Calculated properties

single interstitial Si atom in a-Ru50Zr50, relaxed from the largest voids, site-averaged / PBEsol on r2SCAN geometries (remark: not checked against measurements; a learned potential made the glass; some hops don't start from their lowest state) / solution energy at the saddle point of the lowest-barrier hop, relative to bulk Si -0.34 eV
the aqueous cleavage of the Si-N bond of SiF3-NHSiF3 (a cluster model of silicon nitride) by water (helped by H3PO4), 3 further explicit waters, etchant at 1 mol/L, associative path / B3LYP-D4/C-PCM (remark: this method missed its lab check; ωB97M-V's Si-N barriers are far below those from measured etch rates) / Gibbs free energy increase at 25 °C between the two points that define the ωB97M-V barrier 42.8 kJ/mol
a 6-layer stack of WS2 in AbA BcB AbA BcB CaC BcB stacking, sites lettered from the bottom, anions in capitals / optB86b-vdW (remark: not checked against measurements; this method probably binds layers somewhat too strongly) / per-interface interlayer cohesive energy 25.14 meV Å⁻²
amorphous In-Ga mixed oxide with a molar In-to-Ga ratio of 1:5, In atom (neighbours O at 2.03, 2.07, 2.08, 2.14 and 2.32 Å; nearest metal Ga at 2.99 Å; 2.76 Å from the defect) at interstitial H (charge +1; as a hydroxyl; nearest metals Ga at 2.5 Å, Ga at 2.6 Å, In at 2.8 Å, Ga at 2.8 Å and In at 2.9 Å) / LAK ΔSCF on r2SCAN geometries (remark: not checked against measurements; a learned potential made the glass; without the cell's charged background, about 0.2 eV higher per unit of positive charge) / In 3d chemical shift in binding energy, referenced to the average of all In sites in the defect-free film 0.32 eV